ordered Hf<sub>0.5</sub>Zr<sub>0.5</sub>O<sub>2</sub> in Pc, #7, defect pair of a substitutional aluminum impurity at the zirconium site and a substitutional silicon impurity at the hafnium site, polar orthorhombic phase, Hf and Zr in alternate (001) planes, charge -1, atom: O with 1 Si at 1.77 Å, 1 Zr at 2.10 Å and 1 Hf at 2.26 Å, 1.8 Å from the defect by PBEsol ΔSCF on r2SCAN geometries (remark: such values missed their lab check) → oxygen 1s core-electron binding energy minus its value at the same site in the defect-free lattice -0.55 eV, ΔE<sub>B</sub>(O 1s) relative to the perfect-crystal O site average -0.33 eV
α-cristobalite SiO2(101) with 4.9 single silanols per nm², O atom (in a molecule with no bond to the surface; bonded to C; one of 2 alike) of intact adsorbed CoCp(CO)2, coverage 0.61 per nm² by r2SCAN ΔSCF on r2SCAN+rVV10 geometries (remark: not checked against measurements) → core-level O 1s binding-energy shift (relative to O bonded to C in gaseous CoCp(CO)2) 0.39 eV, initial-state part of the O 1s shift (relative to O bonded to C in gaseous CoCp(CO)2) 0.98 eV, final-state (screening) part of the O 1s shift (relative to O bonded to C in gaseous CoCp(CO)2) -0.59 eV
a-InGaZnO<sub>4</sub> at a low density of 5.53 g/cm³, O atom (neighbours Ga at 1.83 Å (which has 4 O), Ga at 1.92 Å (4 O), In at 2.06 Å (5 O); 1.38 Å from the defect) at an O vacancy (charge +2; the missing O was bonded to 1 In, 2 Ga and 1 Zn; nearest metals Ga at 2.1 Å, Ga at 2.2 Å, In at 2.5 Å, Zn at 2.8 Å and Ga at 3.7 Å) by LAK ΔSCF on r2SCAN geometries (remark: not checked against measurements; a learned potential made the glass; without the cell's charged background, about 0.2 eV higher per unit of positive charge) → O 1s core-level shift (CLS) from the mean O binding energy in the pristine film 0.73 eV
zincblende Si<sub>0.5</sub>Ge<sub>0.5</sub>, defect pair of fluorine at an interstitial site and oxygen at an interstitial site, an ordered alloy, charge +1, atom: O with 1 Si at 1.61 Å and 1 Ge at 1.85 Å, part of the defect by HSE06 ΔSCF on r2SCAN geometries (remark: such values missed their lab check; one k-point can split like atoms by about 0.3 eV) → O 1s core-level binding energy shift relative to interstitial O in charge state 0 0.76 eV
amorphous In-Ga-Zn oxide (In:Ga:Zn = 3:1:2), O atom (neighbours Zn at 1.89 Å (which has 4 O), In at 2.06 Å (5 O), In at 2.14 Å (5 O), In at 2.52 Å (6 O); 3.4 Å from the defect) at an O vacancy (charge 0; the missing O was bonded to 2 In, 1 Ga and 1 Zn; nearest metals In at 1.5 Å, In at 1.7 Å, Ga at 2.3 Å, Zn at 2.9 Å and Ga at 3.4 Å) by r2SCAN ΔSCF (remark: not checked against measurements; a learned potential made the glass; includes a lasting rearrangement of the glass) → O 1s core-level shift (CLS) from the mean O binding energy in the pristine film -0.23 eV
amorphous phase of In-Ga-Zn-O with 5:1:3 cation stoichiometry, O atom (neighbours Ga at 1.82 Å (which has 4 O), In at 2.18 Å (6 O), In at 2.21 Å (6 O); 2.76 Å from the defect) at an O vacancy (charge 0; the missing O was bonded to 2 In and 1 Zn; nearest metals In at 1.4 Å, In at 2.1 Å, Zn at 2.2 Å, In at 3.2 Å and Zn at 3.3 Å) by r2SCAN ΔSCF (remark: not checked against measurements; a learned potential made the glass) → O 1s core-level shift (CLS) from the mean O binding energy in the pristine film 0.20 eV
structurally distorted (100)-oriented cubic TaN with a bare surface, O atom (bonded to H and C, and to Ta of the surface; donating an H bond to O) of intact adsorbed hexafluoroacetylacetone (enol), coverage 0.65 per nm² by RPBE ΔSCF on r2SCAN+rVV10 geometries (remark: not checked against measurements; the thin slab distorts; the surface is metastable, as it has a lower form; the slab is probably too thin, so it may be 0.4 eV off) → core-level O 1s binding-energy shift (relative to O bonded to H and C in gaseous Hhfac, after adding the adsorbate-free surface's work function) -3.37 eV
hydroxylated m-HfO<sub>2</sub>(-111) with terminal and bridging OH coverages of 2.3 and 2.3 nm⁻², O atom (bonded to C, and to Hf of the surface) of intact adsorbed butanal, coverage 0.76 per nm² by HSE06 ΔSCF on r2SCAN+rVV10 geometries (remark: not checked against measurements; a bond of the surface opens) → core-level O 1s binding-energy shift (relative to O bonded to C in gaseous butanal) -2.60 eV
junction of amorphous HfO<sub>2</sub> and amorphous SiO<sub>2</sub> between TiN(001) slabs with its oxygen content raised by 1.7 atoms per square nanometer, O atom (bonded to 3 Hf at 2.11 to 2.13 Å; 2.7 Å from the defect's centre; 4.3 Å into the amorphous HfO2 from the electrode's outer plane) at H on O's site (2.1 Å into the amorphous HfO2 from the electrode's outer plane) in a stack by r2SCAN ΔSCF (remark: atoms' shifts narrowly missed their lab check; one small model of the interface) → ΔBE (O 1s, same atom, with defect minus without) 0.12 eV
amorphous Ga-Zn oxide (Ga:Zn = 1:1), O atom (neighbours Ga at 1.80 Å (which has 4 O), Ga at 1.89 Å (5 O), Ga at 1.94 Å (3 O); 3.1 Å from the defect) at an O vacancy holding one H (charge -1; as H on metal; the missing O was bonded to 2 Ga and 2 Zn; nearest metals Ga at 1.5 Å, Ga at 1.6 Å, Zn at 1.9 Å, Zn at 2.4 Å and Zn at 2.9 Å) by r2SCAN ΔSCF (remark: not checked against measurements; a learned potential made the glass; metals trap two of the electrons, and in HSE06 such forms are almost never as stable as charge +1; without the cell's charged background, about 0.2 eV higher per unit of positive charge) → O 1s core-level shift (CLS) from the mean O binding energy in the pristine film -0.68 eV
bilayer of a-HfO<sub>2</sub> on top of a-Al<sub>2</sub>O<sub>3</sub>, O atom (bonded to 2 Al at 1.85 to 1.91 Å and 2 Hf at 2.16 to 2.24 Å; 0.2 Å into the amorphous HfO2 from the interface) in a stack by PBEsol ΔSCF on HSE06 geometries (remark: atoms' shifts narrowly missed their lab check; one small model of the interface) → O 1s binding energy shift relative to the average inside the amorphous HfO<sub>2</sub> 1.27 eV, initial-state component of the oxygen 1s chemical shift from the mean peak position inside the amorphous HfO<sub>2</sub> 0.68 eV, O 1s final-state shift vs. the mean BE inside the a-HfO<sub>2</sub> layer 0.59 eV
amorphous phase of In-Ga-Zn-O with 2:1:1 cation stoichiometry, O atom (of a hydroxyl; neighbours Zn at 2.00 Å (which has 5 O), In at 2.18 Å (6 O), In at 2.25 Å (6 O); H at 1.007 Å; 1.01 Å from the defect) at interstitial H (charge +1; as a hydroxyl; nearest metals Ga at 2.4 Å, In at 2.5 Å, Zn at 2.6 Å, In at 2.6 Å and Zn at 3.0 Å) by LAK ΔSCF on r2SCAN geometries (remark: a learned potential made the glass; without the cell's charged background, about 0.2 eV higher per unit of positive charge) → O 1s core-level shift (CLS) from the mean O binding energy in the pristine film 1.54 eV
Al-doped HfO<sub>2</sub>/SiO<sub>2</sub> bilayer on the Si(001) substrate, O atom (bonded to 2 Hf at 1.88 to 1.98 Å with an angle of 136°; 4.0 Å into the amorphous HfO2 from the SiO2/HfO2 interface nearest the channel's upper face) in a stack by PBEsol ΔSCF on HSE06 geometries (remark: atoms' shifts narrowly missed their lab check; one small model of the interface; a final state kept from drawing electrons into an empty level; includes this model's interface dipole) → O 1s core-electron binding-energy shift ΔE<sub>b</sub> against the interior average of the amorphous SiO<sub>2</sub> on the top face of the channel -1.34 eV, initial-state contribution to the O 1s core-level shift relative to the mean line position inside the amorphous SiO<sub>2</sub> on the upper face of the channel 0.01 eV, O 1s final-state shift vs. the mean peak position inside the a-SiO<sub>2</sub> on the channel's top face -1.35 eV
SiO<sub>2</sub> on a 4H-SiC(11-20) substrate, O atom (bonded to 2 Si at 1.62 to 1.64 Å with an angle of 132°; 4.3 Å from the defect's centre; 5.4 Å into the amorphous SiO2 from the interface) at an O vacancy (charge +2; 4.0 Å into the amorphous SiO2 from the interface) in a stack by PBEsol ΔSCF on HSE06 geometries (remark: atoms' shifts narrowly missed their lab check; one small model of the interface; not converged with the cell's size) → ΔBE (O 1s, same atom, with defect minus without) 1.02 eV, ΔE<sub>B</sub>^initial(O 1s) vs. the same atom without the defect 1.07 eV
β-Si<sub>3</sub>N<sub>4</sub> (0001) surface without adsorbates, O atom (bonded to H and C; donating an H bond to O) of intact adsorbed acetylacetone (enol), coverage 0.67 per nm² by r2SCAN ΔSCF on r2SCAN+rVV10 geometries (remark: not checked against measurements; the surface is metastable, as it has a lower form; at best metastable, as a reacted form is lower; less sure, as electrons probably drifted into a level that the hole pulls down) → core-level O 1s binding-energy shift (relative to O bonded to H and C in gaseous Hacac) 1.08 eV, final-state (screening) part of the O 1s shift (relative to O bonded to H and C in gaseous Hacac) -1.39 eV
Si(111)–SiO<sub>2</sub> interface, O atom (bonded to 2 Si at 1.59 to 1.78 Å with an angle of 120°; 2.3 Å from the defect's centre; 5.8 Å into the amorphous SiO2 from the interface) at interstitial H (charge -1; 6.0 Å into the amorphous SiO2 from the interface) in a stack by HSE06 ΔSCF (remark: atoms' shifts narrowly missed their lab check; one small model of the interface) → ΔBE (O 1s, same atom, with defect minus without) -2.57 eV
TiN(111)–monoclinic HfO<sub>2</sub>(001)–TiN(111) sandwich structure, O atom (bonded to 3 Hf at 2.03 to 2.57 Å and 1 Ti at 2.16 Å; 2.4 Å into the monoclinic HfO2(001) from the electrode's outer plane) in a stack by r2SCAN ΔSCF (remark: atoms' shifts narrowly missed their lab check; one small model of the interface; the shift's zero is unsure by a few tenths of an eV) → E<sub>B</sub> − ⟨E<sub>B</sub>⟩ for O 1s (average taken in monoclinic HfO<sub>2</sub>(001), 3–5.5 Å from the metal) -0.68 eV
amorphous In-Ga-Zn oxide (In:Ga:Zn = 1:1:4), O atom (neighbours Ga at 1.87 Å (which has 4 O), Zn at 1.95 Å (4 O), Zn at 2.03 Å (5 O), Zn at 2.20 Å (5 O); 3.74 Å from the defect) at an O vacancy (charge +2; the missing O was bonded to 1 In, 1 Ga and 1 Zn; nearest metals Ga at 1.9 Å, In at 2.1 Å, Zn at 2.3 Å, Zn at 3.2 Å and Zn at 3.3 Å) by HSE06 ΔSCF on r2SCAN geometries (remark: not checked against measurements; a learned potential made the glass; includes a lasting rearrangement of the glass; without the cell's charged background, about 0.2 eV higher per unit of positive charge) → O 1s core-level shift (CLS) from the mean O binding energy in the pristine film 0.68 eV
bixbyite indium oxide in Ia-3, #206, substitutional cadmium impurity at the indium site, charge -1, on the In site with 6 O at 2.13 to 2.23 Å, atom: O with 3 In at 2.11 to 2.17 Å and 1 Cd at 2.35 Å, 2.3 Å from the defect by HSE06 ΔSCF on r2SCAN geometries (remark: such values missed their lab check) → O 1s core-level shift relative to the perfect crystal -0.67 eV
SiO2 on diamond(111), O atom (bonded to 2 Si at 1.60 Å with an angle of 153°; 4.9 Å into the amorphous SiO2 from the interface) in a stack by HSE06 ΔSCF (remark: atoms' shifts narrowly missed their lab check; one small model of the interface) → O 1s binding energy shift relative to the average inside the amorphous SiO<sub>2</sub> -0.03 eV
amorphous In-Ga-Zn oxide (In:Ga:Zn = 4:2:3), O atom (of a hydroxyl; neighbours Zn at 2.01 Å (which has 4 O), Zn at 2.26 Å (5 O), In at 2.32 Å (6 O); H at 0.970 Å; 0.97 Å from the defect) at interstitial H (charge -1; as a hydroxyl; nearest metals Zn at 2.3 Å, Zn at 2.5 Å, Zn at 2.7 Å, In at 2.7 Å and In at 2.8 Å) by LAK ΔSCF on r2SCAN geometries (remark: a learned potential made the glass; it may ionize in a larger cell; metals trap two of the electrons, and in HSE06 such forms are almost never as stable as charge +1; without the cell's charged background, about 0.2 eV higher per unit of positive charge) → O 1s core-level shift (CLS) from the mean O binding energy in the pristine film 1.77 eV
bare CoSi2(111), ending in a Si-Co-Si trilayer, O atom (in OH; bonded to H, and to Si and Co of the surface) of reacted CF3COOH (split into OH (on Co and Si) and C2F3O (on Co and Si)), coverage 0.91 per nm² by PBEsol ΔSCF on r2SCAN+rVV10 geometries (remark: not checked against measurements; other products may be lower) → XPS chemical shift of O 1s vs. O bonded to H and C in the free CF<sub>3</sub>COOH molecule, corrected by adding the adsorbate-free surface's work function -4.07 eV
bilayer of a-Al<sub>2</sub>O<sub>3</sub> on top of a-InGaZn<sub>4</sub>O<sub>7</sub>, O atom (bonded to 1 H at 0.98 Å and 2 Al at 1.82 to 1.91 Å; bonded to the added H; 1.8 Å into the amorphous Al2O3 from the interface) at an O vacancy with added 2 H (charge +4; 1.6 Å into the amorphous Al2O3 from the interface) in a stack by r2SCAN ΔSCF on HSE06 geometries (remark: atoms' shifts narrowly missed their lab check; one small model of the interface; includes a wider rearrangement of the stack; atoms move off their sites; the passivant doesn't stay bonded at the defect; includes this model's interface dipole) → O 1s binding energy shift relative to the average inside the defect-free amorphous InGaZn<sub>4</sub>O<sub>7</sub> 3.71 eV
monoclinic zirconia, substitutional tin impurity at the zirconium site, charge 0, atom: O with 3 Zr at 2.12 to 2.23 Å and 1 Sn at 2.42 Å, 2.4 Å from the defect by r2SCAN ΔSCF (remark: such values missed their lab check) → oxygen 1s core-electron binding energy minus its value at the same site in the defect-free lattice -0.29 eV, ΔE<sub>B</sub>(O 1s) relative to the perfect-crystal O site average -0.07 eV, O 1s BE shift due to initial-state effects, relative to the same lattice site in the pristine bulk -0.24 eV, core-hole screening component of the oxygen 1s XPS chemical shift vs. the same crystallographic site in the defect-free crystal -0.05 eV
bare Ru(0001), O atom (bonded to 2 H, and to Ru of the surface) of intact adsorbed H2O, coverage 0.99 per nm² by PBEsol ΔSCF on r2SCAN+rVV10 geometries (remark: not checked against measurements) → ΔBE(O 1s) vs. O bonded to 2 H in gas-phase H<sub>2</sub>O, after adding the work function Φ of the adsorbate-free surface -1.62 eV